DFT results

CoAsO₄ (space group #12) by r2SCAN+D3(BJ) → d_min(Co–first shell) 1.894 Å, longest center-to-vertex distance in the Co coordination polyhedron 1.906 Å
Co2Fe (space group C2/c) by GGA-PBEsol → d_min(Co–first shell) 2.441 Å, longest center-to-vertex distance in the Co coordination polyhedron 2.502 Å